## splitting of surface-bound CH₃CH₂OH into surface-bound CH₂CH₂OH and one H adatom on Ru(0001) with C6H5C2H5 preadsorbed at an areal density of 1.3 nm⁻², 1.59 nm² cell, PhEt: ethylbenzene
harmonic transition-state theory on r2SCAN+rVV10//rev-vdW-DF2 results
remark: the same calculation in rev-vdW-DF2 missed its lab check on clean surfaces' barriers
log10(k1/s⁻¹), forward step, T = 200 °C: 5.5
log10(k1/s⁻¹), forward step, T = 300 °C: 6.7
log10(k1/s⁻¹), forward step, T = 400 °C: 7.5
log10 kb (s⁻¹ per site, unit coverages) at 300 °C: 5.0

## elementary step CH* -> C* + H* on the Mo(110) surface
harmonic transition-state theory on rev-vdW-DF2 results
remark: this method missed its lab check on barriers
log10(k1/s⁻¹), forward step, T = 200 °C: 2.3
log10(k1/s⁻¹), forward step, T = 300 °C: 4.2
log10(k1/s⁻¹), forward step, T = 400 °C: 5.5
log10 kb (s⁻¹ per site, unit coverages) at 300 °C: 3.6